Computed values

r2SCAN+rVV10//rev-vdW-DF2 gives the reaction Mo(PhEt)2* → Mo(cyclo[C(CHCH3)CHCHCHCHCH])(PhEt)* + H* on Mo(110) precovered with 9.1 NH per nm² (1.75 nm² cell, PhEt: ethylbenzene) (remark: the same calculation in rev-vdW-DF2 missed its lab check on clean surfaces' barriers; the layer rearranges into a higher form than its reference, and a lower one may exist; any barrier to entering the layer is left out) a saddle-point energy with respect to the gaseous reactant of -0.73 eV.
DFT-r2SCAN gives the Mo_Al-O_i pair in Al (Fm-3m) (108-site supercell, pair separation 3.44 Å, 2 common host neighbors, O coordinated by 4 Al) a closest O-Al contact of 1.84 Å.
DFT-HSE06 gives S on O's site next to a vacancy of O in α-quartz SiO2 (P3221) (net spin 1 μB at charge +1 and 0 μB at charge 0, in a metastable form at charge +1) (remark: one charge is never the lowest (negative U)) a mass-weighted atomic displacement between the relaxed +1 and 0 charge states of 1.90 amu^½ Å and a maximum ionic displacement between the +1 and 0 charge states of 0.13 Å.
one-shot HSE06 on r2SCAN+rVV10 orbitals and geometries predicts that a free-standing (111) film of 5 cation layers cut from cubic (Fm-3m) HfO2 (at -3% biaxial strain, bare, held to its symmetry) (remark: not checked against measurements) has a ΔE_bulk of the parent crystal at the same strain vs. the strain-free m-phase (P21/c) of 304.4 meV per cation.
rev-vdW-DF2 gives H adatom on Ru(10-15) precovered with 5.9 C2H5 per nm² (cell cross-section 1.35 nm^2) (remark: the layer rearranges into a lower form than its reference; the search may have missed a lower arrangement of the layer) a net QTAIM charge on the adsorbate of -0.24 e, a change in work function due to adsorption of 0.02 eV and a top harmonic vibrational frequency of the adsorbed species of 1325 1/cm.
r2SCAN+rVV10 gives monoclinic (P21/c) ZrO2 with Al on 6.25% of the cation sites and compensating vacancies on 1.56% of the O sites (clamped to the polar phase's (001) plane at -1% biaxial strain, in its own lowest orientation, one quasi-random Zr30Al2O63 cell) a mean BEC of Al of 3.36 e, a mean BEC of Zr of 5.25 e and a mean BEC of O of -2.61 e.
HSE06 on r2SCAN geometries gives a Zn atom (bonded to 4 O at 1.89 to 2.11 Å) (the highest in coupling of 3 such) in InGaZnO4 quenched into the amorphous state at 270 K ps⁻¹ (no defects, quench #8) (remark: such values missed their lab check; a learned potential made the glass) a ⁶⁷Zn quadrupolar coupling constant C_Q of 32.9 MHz.
B3LYP-D4/C-PCM gives Ge(OSiH3)3–SiH3 in aqueous solution (pre-attack state, target bond denoted by the dash) a distance between the central Ge and the leaving Si of 2.385 Å.
DFT-r2SCAN gives Cl at an interstitial site in Ru2Al3 (I4/mmm) (Cl at its preferred site, with 2 Al and 4 Ru in its coordination shell) a Cl Bader charge of -1.02 e and a QTAIM atomic basin volume of Cl of 13.9 Å^3.
ωB97M-V//ωB97X-D3(BJ) gives gaseous VCl3(OEt) (name: trichloro(ethoxo)vanadium) (remark: not checked against measurements) a VIE of 9.17 eV, an adiabatic ionization energy of 8.72 eV, a vertical electron affinity (VEA) of 2.81 eV and an EA (adiabatic) of 3.47 eV.
B2GP-PLYP-D3(BJ)//ωB97X-D3(BJ) predicts that gaseous TaF4(OtBu) (name: (tert-butoxo)tetrafluorotantalum) (remark: not checked against measurements) has an AIE (cation rearranges) of 9.60 eV, an EA (adiabatic) of 0.57 eV and a vertical detachment energy of the anion of 1.76 eV.
r2SCAN molecular dynamics predicts that one impact of a neutral 8 eV He atom on uncovered W(100) substrate (target at 0 K, bombarded at normal incidence, line of incidence 0.55 Å from W in the surface plane and 1.49 Å from W 1.5 Å beneath it, depth zero at the highest host atom, negative on the vacuum side) (remark: one trajectory, not a mean) has an Ek(projectile) at t = 20.4 fs of 6.70 eV, an Ek(projectile) at t = 24 fs of 7.13 eV, an Ek(projectile) at t = 27.4 fs of 7.40 eV, an Ek(projectile) at t = 30.9 fs of 7.51 eV and an Ek(projectile) at t = 34.3 fs of 7.55 eV.
r2SCAN+rVV10 predicts that the reaction H* + H* → H2(g) (recombinative desorption; both atoms leave one Si atom) with both atoms from the first of two neighbouring top atoms that aren't dimerised (SiH-H and SiH-H) on hydrogen-terminated Si(001)-2×1 surface, in-plane strain +3.0% (positive = tensile) (periodic surface cell, 2.51 nm²) (remark: this method missed its lab check on barriers; includes a rearrangement after desorption; the saddle may be that of another motion) has a maximum uphill energy along the full pathway through desorption, from any state to any later one of 1.98 eV.
rev-vdW-DF2 gives 8 ML MoS2 in the AbA BcB CaC AbA BcB CaC AbA BcB stacking arrangement (stacking order: bottom → top, anions: uppercase) (remark: not checked against measurements) an a (fixed at the monolayer value) of 3.163 Å, an Eb per interface of 22.67 meV Å⁻², an electrostatic potential jump from the vacuum below to the vacuum above of -443.4 mV and a 2D sheet polarization normal to the plane (positive toward the top) of -3.926 pC/m.
DFT-r2SCAN predicts that interstitial O in a non-crystalline In-Ga-Zn mixed oxide (In:Ga:Zn = 1:3:6 by moles of metal) (charge 0, as a peroxide ion, with O bonded to Ga at 1.92 Å, Zn at 2.23 Å, and O bonded to Ga at 1.92 Å, Ga at 1.94 Å) (remark: a learned potential made the glass) has an O–O bond distance of 1.478 Å, a wavenumber of the highest harmonic normal mode of the defect in a frozen host of 901 1/cm and an average Bader charge of those O atoms of -0.71 e.
r2SCAN+rVV10 gives the band of the bend of GeH bonded to three Ge (2 modes per cell) at the reacting site before the step SiH4(g) → SiH3* + H* (at two bonded surface atoms (bare Ge and bare Ge)) on otherwise H-covered Ge(110) (1.4 nm² cell) (remark: not checked against measurements; this method's intensities are noisy on Si and Ge, and weak ones by twofold or more) an infrared intensity per cell for polarization perpendicular to the surface of 0.6 km/mol.
DFT-r2SCAN gives F on O's site next to N on O's site in Si2N2O (Cmc21) (charge 0, Cs symmetry, local vibrational mode: the highest of 2, an asymmetric Si-N-Si stretch) (remark: its lab check passed, but had no case like this) a ν_harm of 1326 1/cm and a harmonic wavenumber after ¹⁴N → ¹⁵N isotopic substitution at the defect N atom of 1292 1/cm.
r2SCAN + a Boltzmann size-effect model predicts that Ta2N (P-3m1) ((10-10)-oriented single crystal, current direction [-12-10], completely diffuse boundary scattering at the surfaces) (remark: not checked against measurements; its bulk resistivity comes from a calculation that missed its lab check) has a resistivity at 295 K for a film thickness of 5 nm of 32.1 micro-ohm cm, a resistivity at 295 K for a film thickness of 10 nm of 27.0 micro-ohm cm and a resistivity at 295 K for a film thickness of 20 nm of 24.5 micro-ohm cm.
r2SCAN+rVV10 predicts that Al6/Cu(100) (minimum-energy configuration found, non-reacted with the surface) (remark: this method missed its lab check; a larger cell may hold a lower, longer shape) has an energy gain per atom on clustering of isolated adatoms (positive if clustering is favourable) of 0.27 eV, an E_(N−1) + E1 − EN (adsorbed clusters and isolated adatom) of 0.56 eV, a formation energy per atom with respect to bulk metal of -0.32 eV, an Eb = (E_slab + n E_atom − E_cluster/slab)/n of 4.06 eV, a fragmentation energy into adsorbed clusters of 4 and 2 atoms of 0.59 eV and a fragmentation energy into adsorbed clusters of 3 and 3 atoms of 0.84 eV.
ωB97M-V//ωB97X-D3(BJ) gives the gas-phase dissociation InH(NMe2)2 → In(NMe2)2 + H (remark: not checked against measurements) a 0 K bond dissociation energy of 3.02 eV.
r2SCAN with semicore states gives an O atom (bonded to 1 In and 2 Ga at 1.85 to 2.15 Å) in a-InGaZnO (In:Ga:Zn = 2:2:1) (no defects, quench #4) (remark: such values missed their lab check; a learned potential made the glass) a ¹⁷O quadrupole coupling C_Q (eQV_zz/h) of 5.77 MHz.
harmonic transition-state theory on optB88-vdW//rev-vdW-DF2 gives the decomposition of surface-bound CCCC to 2 surface-bound C2 fragments on aluminum/scandium-terminated Al3Sc(111) (remark: the same calculation in rev-vdW-DF2 missed its lab check on barriers; the surface itself rearranges) a log10 of the reverse reaction rate per site in s⁻¹ at unit coverages and 300 °C of -0.4.
HSE06 on r2SCAN geometries predicts that Cu interstitial in a-Ta3N5 (mean of per-cell minimum-energy sites) (remark: not checked against measurements; a learned potential made the glass) has a transition level ε(2+/+) measured from the VBM of 0.88 eV.
HSE06 on r2SCAN geometries predicts that a Zn atom (bonded to 4 O; 3.88 Å from the defect) at an O vacancy holding two H (charge +2; as one H on metal and a hydroxyl; the missing O was bonded to 2 In and 2 Zn; nearest metals Zn at 1.8 Å, In at 2.1 Å, In at 2.4 Å, Zn at 3.0 Å and Ga at 3.4 Å) in a-InGaZnO (In:Ga:Zn = 1:1:2) (remark: such values missed their lab check; a learned potential made the glass) has a ⁶⁷Zn quadrupolar coupling constant C_Q of -5.0 MHz.
r2SCAN+rVV10 predicts that the reaction WCl5 → WCl4* + Cl* (dissociative adsorption) on Ir(111) surface, no adsorbates or surface termination groups (periodic surface cell, 1.02 nm²) has a zero-point energy correction to the activation energy from the adsorbed state of -0.01 eV, a zero-point energy correction to the transition-state energy relative to the separated reactants of 0.02 eV, a ΔZPE_ads before reaction of 0.04 eV and a zero-point energy correction to the reaction energy from the separated reactants to the product of 0.02 eV.
RPBE//r2SCAN+rVV10 predicts that the reaction Al(CO)2* + 3 F* → Al vacancy + AlF3(CO)2(g) at a top Al atom (originally bonded to 2 O and 2 F) on a-Al2O3 with 7.2 F/nm² (1.11 nm^2 surface supercell) (remark: not checked against measurements; a state may be metastable; one patch of a glass that a learned potential made; the surface is metastable, as it has a lower form) has an etch product desorption energy of -0.52 eV.
B2GP-PLYP-D3(BJ)//ωB97X-D3(BJ) gives the gas-phase dissociation HfCp(NMe2) → HfCp + NMe2 (remark: not checked against measurements; spin-contaminated) a 0 K bond dissociation energy of 3.97 eV.
DFT-HSE06 predicts that Mg on Ga's site in β-Ga2O3 (C2/m) (charge +1, spin 1, on the Ga site with 6 O at a mean 2.00 Å, about C1 symmetry, nucleus: Ga with 4 O at 1.81 to 1.90 Å, 3.34 Å from the atom with the most spin) (remark: the isotropic part lacks core polarization) has a principal value of A(⁶⁹Ga) closest to zero of -28.7 MHz, a ⁶⁹Ga principal hyperfine coupling constant (second largest in magnitude) of -29.1 MHz and a ⁶⁹Ga A-tensor eigenvalue of largest magnitude of -30.4 MHz.
rev-vdW-DF2 predicts that CHCHCHCHCCHC* + O* → CCHCHCHCCHC* + OH* on Ni(111) has a stretched C-H bond length in the TS geometry (bond breaking) of 1.41 Å, a TS H···O distance (bond formation) of 1.28 Å, a modulus of the imaginary harmonic frequency of the transition structure on a rigid slab of 1610 1/cm, a Bader charge on the adsorbate in the transition state (net) of -1.78 e and a ZPE correction to Ea,fwd of -0.13 eV.
DFT-r2SCAN predicts that the Σ7 (321)[-111] symmetric tilt grain boundary in CsCl-type RuAl has a r_void,max (void center to nearest nucleus) of 1.94 Å.
RPBE//rev-vdW-DF2 gives adsorbed CH3CHCH on Ni/Si-terminated NiSi(111) (remark: the same calculation in rev-vdW-DF2 missed its lab check) an energy of formation from CH4(g) and H2(g) of 2.41 eV.
DFT (LDA) gives anatase-phase TiO2 with 2 Lu substituted for Ti and 1 O atom removed in a cell of 8 formula units (most stable arrangement identified, P1 cell fully relaxed at 0 GPa, ideal anatase axis convention with a ≤ b) (remark: not checked against measurements; the anatase cell is probably only metastable; the anatase cell is partly reconstructed; an anion lies between two sites, so this means little; includes local shifts around the defects) an average polar displacement of Ti along a of 0.052 Å, a mean Ti polar displacement along the b axis of 0.001 Å, a c component of the average Ti polar displacement of 0.054 Å and an ionic polarization calculated from formal charges of 15.0 μC/cm2.